Simulation summary

CoPd2Ni in Pmm2, orthorhombic; PET-OMat-S (machine-learned potential); average volume per atom: 13.2 A^3/atom
La2CH2 in I-4m2, at 4 GPa; PBEsol; average volume per atom: 22.3 A^3/atom
InGaAlSb3 in P3m1, trigonal; PBEsol; average volume per atom: 30.8 A^3/atom
Pb2ZrTiO6 in Fm-3m, cubic; r2SCAN; average volume per atom: 13.3 A^3/atom
cubic perovskite CsCdF3, ε_[001] = +2.4%, uniaxial; r2SCAN; average volume per atom: 18.3 A^3/atom
LaBiLu2O6 in P-3m1, trigonal; SevenNet-0 (machine-learned potential); average volume per atom: 16.1 A^3/atom
AgCuCoSn in F-43m, cubic, pressurized to 2.5 GPa; SevenNet-0 (machine-learned potential); average volume per atom: 15.2 A^3/atom
TiMoN2 in R-3m; PBE; average volume per atom: 9.8 A^3/atom